Calculated properties

Formula; Symmetry; Case; Functional; Remark; E_surf [J/m^2]
(0 1 0) Cu5Pt7 surface; C2/m, #12; 4.0 Å film; HSE06; doubtful: it includes the strain energy of another functional's geometry; 1.96
BaPdS2; Cmcm; (110) surface, 11.3 Å film; HSE06; -; 0.34